[GGA-PBE] monoclinic Zn₆SSe₅ [Cm], (010)-oriented surface, 6.0 Å film: surface energy per unit area = 0.3 J/m²
[r²SCAN] orthorhombic ScZrGa₂Ge₂ [Amm2], (010)-oriented surface, 7.7 Å film: surface energy per unit area = 1.2 J/m²
[GGA-PBE] Ruddlesden-Popper Sr₂FeO₄, (001)-oriented surface, 6.2 Å film: surface energy per unit area = 0.5 J/m²
[r2SCAN+D4] trigonal Mg₃ZnO₄ [P3m1], (112̄0)-oriented surface, 6.6 Å film (remark: doubtful: it includes the strain energy of another functional's geometry): surface energy per unit area = 1.5 J/m²
[PET-OMat-S (machine-learned potential)] trigonal V₃CN₂ [P3̄m1], (101̄0)-oriented surface, 5.1 Å film: surface energy per unit area = 2.1 J/m²
[GGA-PBE] rhombohedral copper aluminum telluride [R3̄m], (112̄0)-oriented surface, 6.0 Å film: surface energy per unit area = 0.5 J/m²
[MEAM (force field)] L12 Ni₃Pd, (111)-oriented surface, 6.3 Å film: surface energy per unit area = 1.5 J/m²
[r²SCAN] marcasite sodium superoxide, (010)-oriented surface, 5.6 Å film (remark: doubtful: it includes the strain energy of another functional's geometry): surface energy per unit area = 0.4 J/m²
[PET-MAD-S 1.6 (machine-learned potential)] tetragonal MoGeSi [I4mm], (100)-oriented surface, 8.2 Å film: surface energy per unit area = 2.4 J/m²
[GGA-PBE] B20 rhodium germanide [P2₁3], (001)-oriented surface, 9.7 Å film (remark: doubtful: it includes the strain energy of another functional's geometry): surface energy per unit area = 1.1 J/m²
[GGA-PBE] orthorhombic AlB₂N₃ [Imm2], (100)-oriented surface, 6.8 Å film: surface energy per unit area = 1.7 J/m²
[PET-OMat-S (machine-learned potential)] tetragonal TiVO₄ [I4̄m2], (100)-oriented surface, 3.8 Å film: surface energy per unit area = 0.4 J/m²